* Mg adatom on freestanding 1T-PtSe₂ (monolayer) with an isolated Pt vacancy: HSE06+rVV10 on r2SCAN+rVV10 geometries (remark: not checked against measurements; may not be converged; a trap on the path costs more to leave; from below, a trap on the path costs more to leave; leaving the opening costs more) activation energy for passing through the sheet from below, starting from the landing site 1.51 eV
* model 4 of the polar SiO₂/4H-SiC interfaces, regular C-C bond with added 2 F (charge +1; spin moment 1 μB; 0.1 Å into the 4H-SiC from the interface at the Si face (0001) of 4H-SiC; nearest its centre are F at 1.3 Å, C at 1.4 Å and C at 1.7 Å) in a stack: PBEsol on HSE06 geometries (remark: atoms' shifts narrowly missed their lab check; one small model of the interface; the passivant doesn't stay bonded at the defect; a bond of the stack has broken; the named bond stays whole, and another breaks) initial-state O 1s BE with the defect minus that without it, for one atom 2.9 Å from the defect center 0.47 eV, initial-state O 1s BE with the defect minus that without it, for one atom 3.1 Å from the defect center 0.98 eV, initial-state C 1s BE with the defect minus that without it, for one atom 3.3 Å from the defect center 0.61 eV, initial-state O 1s BE with the defect minus that without it, for one atom 3.4 Å from the defect center 0.20 eV, initial-state Si 2p BE with the defect minus that without it, for one atom 3.5 Å from the defect center 0.55 eV, initial-state O 1s BE with the defect minus that without it, for one atom 3.6 Å from the defect center 0.15 eV
* V_O near the a-HfO₂/a-Al₂O₃ interface, 0.9 Å into the amorphous HfO2 from interface 1: TASK (remark: one site in one model; the defect moves or rebonds away from this site; a lower structure may be missing; the same calculation in HSE06 missed its lab check) ε(+2/0) − E_VBM, a-HfO₂ 3.74 eV
* gas-phase dissociation SbMe2(OSiMe3) → SbMe(OSiMe3) + CH3: r2SCAN-D4//ωB97X-D3(BJ) (remark: not checked against measurements) D_0 2.31 eV
* gaseous IrH(hfac)(NH2)(CO)2, hfac: hexafluoroacetylacetonate: ωB97X-D3(BJ) electric dipole magnitude 2.78 D
* amorphous In-Ga-Zn-O (In:Ga:Zn = 3:1:2), O atom (bonded to 3 In and 1 Zn; 2.80 Å from the defect) at an O vacancy with one H 2.1 Å away (charge -1; as H on metal; the missing O was bonded to 3 In; the metals nearest to the vacant site are In at 1.8 Å, In at 2.1 Å, In at 2.5 Å, In at 3.7 Å and In at 3.7 Å): HSE06 on r2SCAN geometries (remark: such values missed their lab check; a learned potential made the glass; the structure isn't a minimum in HSE06; it may ionize in a larger cell; metals trap two of the electrons, and in HSE06 such forms are almost never as stable as charge +1) NQCC C_Q for ¹⁷O -2.13 MHz
* Ta substituting for Cu at the Σ5 (310)[001] symmetric tilt grain boundary in θ-CuAl2, 1.1 solute atoms per nm²: RPBE (remark: not checked against measurements; may include another fault beside the boundary; a lower, rearranged form isn't counted) most-stable-site segregation energy, bulk CuAl₂ same-site reference, negative when bound -0.45 eV
* single Fe atom adsorbed at a close-packed step of Ir(100): PBEsol (remark: the same calculation in r2SCAN+rVV10 missed its lab check on barriers) migration barrier on the upper terrace, by hopping 1.031 eV, diffusion barrier for hopping along the lower step edge 0.860 eV, hopping barrier for interlayer transport down the step, measured from the upper-edge site 1.341 eV, excess energy of the hop-down transition state over the terrace-hop transition state 0.382 eV, descent saddle-point energy for the exchange mechanism, relative to the upper-edge adsorption site 1.669 eV, Ehrlich–Schwoebel barrier for exchange (step-descent saddle energy minus terrace saddle energy) 0.710 eV
* HfZrO₄ (Pc), Hf-site Au (AuHf), net spin 0 μB at charge +1 and 1 μB at charge 0: r2SCAN (remark: the host also self-traps holes; such energies were too low in their lab check) vertical photoionization energy for hole emission from charge state +1 2.10 eV
* silicon nitride wet-etch step in which water, aided by NH₃, cleaves the Si-N bond of the model cluster Si(NH₂)₂F-N(SiH₃)₂ in aqueous solution, 3 further explicit waters, etchant at 1 mol/L, associative path: B3LYP-D4/C-PCM (remark: this method missed its lab check; probably overstates the barrier, as another protonated group would leave first; ωB97M-V's Si-N barriers are far below those from measured etch rates) Gibbs free energy increase at 25 °C between the two points that define the ωB97M-V barrier 68.8 kJ mol⁻¹
* lone zirconium atom on a free-standing one-layer 1T-HfSe₂ membrane with two Se vacancies, one in each face and as near each other as possible: rev-vdW-DF2 on r2SCAN+rVV10 geometries (remark: the same calculation in r2SCAN+rVV10 missed its lab check; the empty opening is metastable) E_sheet + E_free atom − E_sheet+atom at the most stable site 5.35 eV, transition-state energy for penetration relative to the free atom -4.25 eV, energy at the most stable site relative to an adatom on the pristine sheet -0.22 eV, energy difference between the penetration transition state and an adatom on the pristine sheet, positive if the transition state is higher 0.88 eV
* baddeleyite-type HfO₂, complex of Hf-site Si and an interstitial Li atom (Si_Hf–Liᵢ), charge -1, atom: O with 1 Si at 1.71 Å and 2 Hf at 2.06 to 2.12 Å, 1.7 Å from the defect: HSE06 ΔSCF on r2SCAN geometries (remark: such values missed their lab check) O 1s core-level shift relative to the same site in the perfect crystal 0.34 eV, O 1s core-level binding energy shift relative to the average over O sites in the perfect crystal 0.08 eV
* a Ga vacancy near the interface of HfO2 on GaN(0001), 6.1 Å into the GaN from interface 1, the Ga face, (0001), of GaN against HfO2, at a site bonded to 4 N: HISS (remark: one site in one model; not converged with the cell's size; the same calculation in HSE06 missed its lab check) thermodynamic charge transition level ε(-1/-3) referenced to the GaN valence band maximum 2.20 eV
* diamond cubic Si, complex of a substitutional In impurity and a substitutional Se impurity (InSi–SeSi), charge 0, spin 1/2, about C3v symmetry, nucleus: Si with 4 Si at 2.36 Å, 4.49 Å from the atom with the most spin, mean of 3 alike: HSE06 (remark: probably depends on the cell's size; the isotropic part lacks core polarization) ²⁹Si principal hyperfine coupling constant (smallest in magnitude) -9.11 MHz, ²⁹Si hyperfine parameter A2 (principal values ordered by magnitude) -9.24 MHz, largest-magnitude principal value of the ²⁹Si hyperfine tensor -9.30 MHz
* amorphous InGaZnO4 (cooled at 270 K/ps), Ga atom (bonded to 4 O; 3.14 Å from the defect) at an O vacancy (charge +2; the missing O was bonded to 1 In, 1 Ga and 1 Zn; nearest metals Zn at 1.9 Å, In at 2.2 Å, Zn at 2.5 Å, Ga at 3.1 Å and Zn at 3.4 Å): r2SCAN (remark: such values missed their lab check; a learned potential made the glass; includes a lasting rearrangement of the glass) C_Q(⁷¹Ga) -21.2 MHz, quadrupolar asymmetry parameter ηQ 0.72
* α-cristobalite SiO2(101) with 4.9 OCH3 per nm², surface O atom (bonded to Si, and to Al of the adsorbate; 1.3 Å below the adsorbate-free surface's top heavy atom) beside reacted AlMe2Cl (split into CH3AlCl (on O) and C2H6 (with CH3 from the slab, with no bond to the surface)), coverage 0.61 per nm²: HSE06 ΔSCF on r2SCAN+rVV10 geometries (remark: its lab check passed, but had no case like this; other products may be lower) BE(O 1s) relative to E_vac of the surface prior to adsorption (single-line experimental calibration) 535.65 eV, O 1s relative binding energy (substrate line set to zero) -1.15 eV
* fluorinated bixbyite-phase Y₂O₃(111), surface F density 9.3 nm⁻², etch step *YF3 + *O + HF(g) + HF(g) → *YF3-F + *O-H + HF(g) (HF splitting its H-F bond over YF3 and O, with a second HF as the proton's relay), 1.94 nm² cell: HSE06-D3(BJ)//r2SCAN+rVV10 (remark: not checked against measurements; a better way to the gas may need less; the surface has many forms, and lower ones may exist) max(E_later − E_earlier) over all pairs of states on the reaction pathway, desorption included 1.47 eV
* the product complex of the gas-phase ligand exchange NbBr5 + Al(N(CH3)2)3 → Nb(N(CH3)2)Br4 + Al(N(CH3)2)2Br, singlet: ωB97X-D3(BJ) scissile Nb–Br bond distance 4.24 Å, bond order (Mayer) of the Nb–Br bond broken on going from reactants to products 0.03, scissile Al–N bond distance 3.80 Å, bond order (Mayer) of the Al–N bond broken on going from reactants to products 0.00, separation of the niobium and nitrogen atoms between which the reaction forms a bond 1.86 Å, Mayer bond order of the Nb–N bond formed in the reaction 1.41
* reaction Ni(iPr-dad)2* → Ni(CH3CH(CH3)NCHCHNC(CH3)CH3)(iPr-dad)* + H* on Ni/Si-terminated NiSi(111) precovered with 0.6 iPr-dad per nm², 1.54 nm² cell, iPr-dad: 1,4-diisopropyl-1,4-diazabutadiene: optB88-vdW//rev-vdW-DF2 (remark: the same calculation in rev-vdW-DF2 missed its lab check on clean surfaces' barriers) ETS(covered) − ETS(clean), both relative to the gas phase 0.96 eV
* the gas-phase ligand exchange WBr5 + SiH2Cl2 → WBr4Cl + SiH2BrCl: transition-state theory with Eckart tunneling on r2SCAN-D4//ωB97X-D3(BJ) (remark: not checked against measurements; strong spin-orbit coupling is left out) log₁₀ of the second-order rate constant (cm³ molecule⁻¹ s⁻¹) in the infinite-pressure limit at 100 °C -24.9, log₁₀ of the second-order rate constant (cm³ molecule⁻¹ s⁻¹) in the infinite-pressure limit at 200 °C -23.0, log₁₀ of the second-order rate constant (cm³ molecule⁻¹ s⁻¹) in the infinite-pressure limit at 300 °C -21.7, log₁₀ of the second-order rate constant (cm³ molecule⁻¹ s⁻¹) in the infinite-pressure limit at 400 °C -20.7
* rutile SnO₂ (P4₂/mnm), Auᵢ diffusion, path: the lowest for long-range travel along one line, charge +3: PBEsol (remark: not checked against measurements) migration energy barrier 0.78 eV, activation volume for migration (positive when the barrier increases with pressure) -0.2 Å³, ∂Em/∂ε_biax in the (001) plane, tensile strain positive -31 meV/%, strain coefficient of the migration energy under uniaxial tension along [100] -6 meV/%
* diamond-cubic Ge, substitutional K impurity (KGe): HSE06 (remark: an unsure finite-size correction; a charge may not be stable; not converged with the cell's size; unreliable, as a larger cell changes the relaxation energy greatly; this method missed its lab check on levels) E_rel (h⁺ capture at q = -2) 0.19 eV
* pristine Cu(100), ordered monolayer of the alcohol C12H26O (R-OH → RO* + ½ H2, R = dodecyl), 3.94 molecules per nm², 1 per cell: optB88-vdW on rev-vdW-DF2 geometries (remark: not checked against measurements; noisy by about 0.05 eV) WF of the uncoated surface 4.84 eV
* the transition state of the gas-phase protolysis Cu(P(CH3)3)Cp + HI → Cu(P(CH3)3)I + CpH, singlet path: ωB97X-D3(BJ) length of the breaking Cu–C bond 2.14 Å, Mayer bond order (MBO) of the Cu–C bond being broken 1.03, length of the breaking H–I bond 1.67 Å, Mayer bond order (MBO) of the H–I bond being broken 0.81, length of the forming Cu–I bond 3.38 Å, Mayer's bond order for the nascent copper-iodine bond 0.05
* bond-breaking step BH₃* → BH₂* + H* on boron-precovered molybdenum (321), 16.2 B nm⁻², 1.11 nm² cell: optB88-vdW//rev-vdW-DF2 (remark: not checked against measurements; the search may have missed a lower arrangement of the layer) reaction energy for separately adsorbed reactants and products 0.06 eV
* amorphous In-Ga-Zn-O (In:Ga:Zn = 5:1:3), O atom (bonded to 3 In and 1 Zn; 3.26 Å from the defect) at interstitial H (charge +1; as a hydroxyl; nearest metals Zn at 2.3 Å, Zn at 2.4 Å, Zn at 2.6 Å, In at 2.8 Å and Zn at 3.0 Å): LAK on r2SCAN geometries (remark: such values missed their lab check; a learned potential made the glass) NQCC C_Q for ¹⁷O -2.44 MHz
* a single Si adatom on monolayer h-BN: r2SCAN+rVV10 (remark: not checked against measurements) adsorption energy relative to the free atom (negative = bound) -0.739 eV
* amorphous In-Ga oxide (In:Ga = 2:1), O atom (neighbours In at 2.09 Å (which has 5 O), In at 2.11 Å (6 O), In at 2.28 Å (6 O), In at 2.46 Å (6 O)), defect-free, quenched sample 6, 1 eV broadening, energy scale calibrated to ZnO's measured peak: r2SCAN with a full core hole (remark: such values missed their lab check; a learned potential made the glass) O K-edge absorption onset at a cross section of 0.25 Mb 531.47 eV, centre of gravity of the oxygen K-edge X-ray absorption spectrum over 528–548 eV 538.47 eV, energy position of peak 1 of 4 in the O K-edge X-ray absorption near-edge structure 533.1 eV, O K-edge photoabsorption peak location (no. 2 of 4) 538.4 eV, O K-edge photoabsorption peak location (no. 3 of 4) 540.4 eV, location of the 4th of 4 maxima in the O K-edge absorption cross-section 546.3 eV
* vitreous Si₄O₅N₂, reaction Si-N + HBr → Si-Br + H-N of one molecule with one Si-N bond, at one 1.73 Å bond picked as typical, with the attacked Si bonded to 2 O and 2 N, and the leaving N to 3 Si at angles of 123° and 125° to the bond, at the transition state: r2SCAN+rVV10 (remark: a learned potential made the glass; the attacked bond doesn't fully break) q_Bader(attacked Si) 3.16 e, q_Bader(leaving N) -2.16 e, Bader charge on the Br atom of the molecule -0.53 e, net atomic charge of the transferred H from Bader analysis 0.41 e
* AlN(0001) with 3/4 ML OH and 1/4 ML H₂O on the Al top layer, recoil ejection of N from the surface, kick along the outward normal to the N atom, which has 4 N-Al bonds to the surface and lies 2.87 Å below the highest atom, 1.00 nm² cell at 0 K, one trajectory after a recoil of 16.32 eV: r2SCAN molecular dynamics N restoring force (t = 41.99 fs) 0.57 eV/Å, N restoring force (t = 52.49 fs) 0.31 eV/Å, N restoring force (t = 62.86 fs) 0.22 eV/Å, N restoring force (t = 74.76 fs) 0.10 eV/Å, N restoring force (t = 85.64 fs) 0.07 eV/Å
* SiH₂I₂ on clean In₀.₅Ga₀.₅As(110), coverage 0.69 per nm², intact: rev-vdW-DF2//r2SCAN+rVV10 (remark: the same calculation in r2SCAN+rVV10 missed its lab check; the alloy is an ordered stand-in; at best metastable, as a reacted form is lower in r2SCAN+rVV10) adsorption energy (negative if bound) -0.72 eV
* (V_N + 2H) defect near the interface of SiO₂ with the GaN(11̄00) substrate, 0.5 Å into the GaN from interface 1: HSE06 (remark: one site in one model; shallow levels aren't counted; the passivant doesn't stay bonded at the defect; the defect moves or rebonds away from this site; includes a wider rearrangement of the stack; its depth differs with its charge) thermodynamically stable charge state for EF at the GaN valence band maximum 5 e